Simulation summary

Cu2SnTe3 (space group Imm2)
functional: r2SCAN+SOC
formation energy per atom: -0.17 eV per atom
observed: Cu2SnTe3 (phase not stated): formation enthalpy = -118.7 kJ/mol (298 K, EMF)

Ca2Zn2OSe2F2 (space group I4/mmm)
functional: PBEsol
formation energy per atom: -2.12 eV per atom

Mg2SnGe2O8 (space group C2/m)
functional: r2SCAN+D3(BJ)-ATM
remark: doubtful: it includes the strain energy of another functional's geometry
formation energy per atom: -2.18 eV per atom

Fe2GaB2 (space group Cmmm)
functional: MACE-MPA-0 (machine-learned potential)
formation energy per atom: -0.26 eV per atom

Zr3AgAl3Si2 (space group P-62m)
functional: PBEsol
formation energy per atom: -0.57 eV per atom

ScInAuAl (space group Pmmm)
functional: revTPSS
remark: doubtful: it includes the strain energy of another functional's geometry
formation energy per atom: -0.50 eV per atom

ScBi2S4Br (space group C2/m)
functional: PET-MAD-S 1.6 (machine-learned potential)
formation energy per atom: -1.11 eV per atom

Pb2CdSSe2 (space group Imm2)
functional: r2SCAN+SOC
remark: doubtful: it includes the strain energy of another functional's geometry
formation energy per atom: -0.58 eV per atom